Sc4NbOs4Rh (P4/m); r2SCAN meta-GGA; shear modulus of elasticity 94 GPa; Young's modulus E 243 GPa
Mg2W3O8 (P6_3mc); r2SCAN+U; mass density 8.40 g/cm³; formation energy with respect to competing phases 81 meV atom⁻¹
wurtzite-derived orthorhombic ZnSnN2 (Pna2_1); HSE06 hybrid DFT; calculated Eg 1.41 eV
Sr2NbO4 (I4/mmm); r2SCAN+rVV10; shear modulus of elasticity 71 GPa; Young's modulus E 183 GPa